{"compound": "orthorhombic BiOS2Y", "space_group": "Ima2, #46", "method": "HSE", "calculated band gap Eg [eV]": 2.17}
{"compound": "tetragonal CaFePtSi2", "space_group": "I-4m2, #119", "method": "r²SCAN", "volume per atom [Å3/atom]": 16.1}
{"compound": "trigonal Ba3Bi2", "space_group": "P-3m1, #164", "system": "same cell size and shape as Sr3Bi2", "method": "HSE", "remark": "without LO-TO splitting", "highest Γ-point phonon frequency [cm⁻¹]": 121}
{"compound": "RbAgTiF6", "space_group": "P312", "method": "DD-RSH-CAM", "calculated smallest direct gap [eV]": 9.126}
{"compound": "orthorhombic ordered BaSe0.25Te0.75", "space_group": "Pmmm, #47", "system": "3 GPa", "method": "r²SCAN", "calculated band gap Eg [eV]": 1.86}
{"compound": "orthorhombic GeO4Sr2", "space_group": "Fddd, #70", "method": "GGA-PBEsol", "remark": "without LO-TO splitting", "highest Γ-point phonon frequency [cm⁻¹]": 722}
{"compound": "Hf4CN", "space_group": "I-4m2", "method": "GGA-PBEsol", "volume per atom [Å3/atom]": 15.7}
{"compound": "tetragonal BaCa2OP2Sr", "space_group": "I4mm, #107", "system": "-1% [001] uniaxial strain", "method": "GGA-PBEsol", "calculated band gap Eg [eV]": 0.65}
{"compound": "AlSbSiS", "space_group": "P3m1", "method": "rev-vdW-DF2", "enthalpy of formation [eV atom⁻¹]": -0.39}
{"compound": "monoclinic C2F6S", "space_group": "P21/m, #11", "system": "4 GPa", "method": "r²SCAN+D3(BJ)", "lowest zone-centre optic mode frequency (negative when imaginary) [cm⁻¹]": 20.25}
{"compound": "orthorhombic Hf3InIr6Mg2", "space_group": "Immm, #71", "method": "r²SCAN", "N(E) within ~0.4 eV of EF [states/eV per atom]": 0.244}
{"compound": "tetragonal Ag2AlCu", "space_group": "P4/mmm, #123", "method": "HISS", "calculated band gap Eg [eV]": 0.00}